Crystal  Space group  Functional  Result
Ti4ZnSn  C2/m, #12  r2SCAN  zz component of the Zn electric-field-gradient tensor in its principal axis system 7.24 ×10²¹ V/m²; η of the EFG at Zn 0.17; unsigned quadrupole coupling constant (QCC) of Zn 21.4 MHz; highest nuclear quadrupole resonance frequency of zinc 6.38 MHz; zz component of the Sn electric-field-gradient tensor in its principal axis system -4.11 ×10²¹ V/m²; η of the EFG at Sn 0.46
ErCrTeO6  P-31c  r²SCAN+U  zz component of the O electric-field-gradient tensor in its principal axis system 9.76 ×10²¹ V/m²; η of the EFG at O 0.74; unsigned quadrupole coupling constant (QCC) of O 6.04 MHz; highest nuclear quadrupole resonance frequency of oxygen 1.67 MHz